| Crystal | Case | Theory | Remark | log10 of the reaction rate per free site in s⁻¹ from the gas at 1 Torr and 100 °C | log10 of the reaction rate per free site in s⁻¹ from the gas at 1 Torr and 200 °C | log10 of the reaction rate per free site in s⁻¹ from the gas at 1 Torr and 300 °C | log10 of the reaction rate per free site in s⁻¹ from the gas at 1 Torr and 400 °C | lg(k/s⁻¹), adsorbed state → TS, at 100 °C | lg(k/s⁻¹), adsorbed state → TS, at 200 °C |
|---|---|---|---|---|---|---|---|---|---|
| α-cristobalite SiO2(101) with 4.9 single silanols per nm² | reaction O-SiH2(NEt2)* + O3 → O-SiH(NEt2)(OOOH)* (oxidant's insertion; following O-H* + SiH2(NEt2)2 → O-SiH2(NEt2)* + HNEt2; the grafted Si is bonded to one O of the surface), 1.63 nm² cell | transition-state theory on rev-vdW-DF2//r2SCAN+rVV10 | not checked against measurements; a lower path may exist; one determinant describes ozone poorly | 3.0 | 2.8 | 2.7 | 2.7 | 8.4 | 9.5 |